Compound & Space group & Case & Method & Remark & Substitution energy [eV] \\
\hline
trigonal TaCrGaC & P-3m1, trigonal & silicon replacing carbon (SiC) (next to 6 Cr), substituted fraction x = 1/8 & r2SCAN & doubtful: the cells may be in different spin or electronic states, so their differences needn't come from the stated change & 0.72 \\